non-spin-polarized r2SCAN+rVV10//rev-vdW-DF2 run on O transfer from adsorbed cyclo[CH(O)CH2CH2CHCHCH2CH2CH] to the Ru(0001) surface to form adsorbed cod, cod: 1,5-cyclooctadiene (remark: the same calculation in rev-vdW-DF2 missed its lab check; these minima needn't be the lowest) finished: forward barrier from the local minimum just before the transition state = 0.440 eV, reverse barrier from the local minimum just after the transition state = 1.569 eV
non-spin-polarized r2SCAN+rVV10//rev-vdW-DF2 run on reaction CH2NH2* → CHNH2* + H* on MnP-type RhSi(011) (remark: the same calculation in rev-vdW-DF2 missed its lab check; these minima needn't be the lowest) finished: forward barrier from the local minimum just before the transition state = 0.879 eV, reverse barrier from the local minimum just after the transition state = 0.242 eV
non-spin-polarized r2SCAN+rVV10//rev-vdW-DF2 in VASP run on the reaction CH2OH* → CHOH* + H* on Rh(211) (remark: the same calculation in rev-vdW-DF2 missed its lab check; these minima needn't be the lowest) finished: forward barrier from the local minimum just before the transition state = 0.067 eV, reverse barrier from the local minimum just after the transition state = 0.689 eV
non-spin-polarized r2SCAN+rVV10//rev-vdW-DF2 in VASP run on C2H5(ads) → C2H4(ads) + H(ads) on the Ir(211) surface (remark: the same calculation in rev-vdW-DF2 missed its lab check; these minima needn't be the lowest) finished: forward barrier from the local minimum just before the transition state = 0.208 eV, reverse barrier from the local minimum just after the transition state = 0.963 eV
non-spin-polarized r2SCAN+rVV10//rev-vdW-DF2 in VASP run on elementary step AlH(CH3)2Br* → AlH(CH3)Br* + CH3* on the (110) surface of Al3Ta (remark: the same calculation in rev-vdW-DF2 missed its lab check; these minima needn't be the lowest) finished: forward barrier from the local minimum just before the transition state = 0.059 eV, reverse barrier from the local minimum just after the transition state = 0.048 eV
non-spin-polarized r2SCAN+rVV10//rev-vdW-DF2 in VASP run on the reaction AlH2(N(CH3)3)* → AlH2* + N(CH3)3* on Cu(111) (remark: the same calculation in rev-vdW-DF2 missed its lab check; these minima needn't be the lowest) finished: forward barrier from the local minimum just before the transition state = 0.839 eV, reverse barrier from the local minimum just after the transition state = 0.202 eV
non-spin-polarized r2SCAN+rVV10//rev-vdW-DF2 in VASP run on AlHBr2(ads) → AlHBr(ads) + Br(ads) on the Mo(110) surface (remark: the same calculation in rev-vdW-DF2 missed its lab check; these minima needn't be the lowest) finished: forward barrier from the local minimum just before the transition state = 0.009 eV, reverse barrier from the local minimum just after the transition state = 0.596 eV
non-spin-polarized r2SCAN+rVV10//rev-vdW-DF2 run on reaction Ni(dmap)* → Ni(CH3N(CH3)CH2C(CH3)O)* + H* on NiSi(111), dmap: 1-dimethylamino-2-propoxide (remark: the same calculation in rev-vdW-DF2 missed its lab check; these minima needn't be the lowest) finished: forward barrier from the local minimum just before the transition state = 1.313 eV, reverse barrier from the local minimum just after the transition state = 0.083 eV